formula & space group & theory & remark & energy of mixing from MgLaNO and MgLaNS in the Pmc21 structure [meV/atom] \\
\hline
Mg₄La₄N₄SO₃ & Cm, #8 & r2SCAN meta-GGA & doubtful: the cell and its end members may not have kept one structure & 75.64 \\